Simulation summary

Compound	System	Functional	Remark	Result
bare m-HfO₂(1̄11) surface	F atom (bonded to Cl) of intact adsorbed ClF3, adsorption density 0.76 nm⁻²	r²SCAN ΔSCF on r²SCAN+rVV10 geometries	not checked against measurements; at best metastable, as a reacted form is lower	initial-state part of the F 1s shift (relative to F bonded to Cl in gaseous ClF3, 1.61 Å from its heavy neighbour) -2.61 eV
fluorinated ZnO(101̄0) surface of wurtzite, 11.9 F per nm²	F atom (in FXe; bonded to Xe) of reacted XeF2 (split into FXe (on O) and F (on Zn)), adsorption density 0.75 nm⁻²	r²SCAN ΔSCF on r²SCAN+rVV10 geometries	not checked against measurements; the surface is metastable, as it has a lower form; other products may be lower	initial-state part of the F 1s shift (relative to F bonded to Xe in gaseous XeF2) 0.67 eV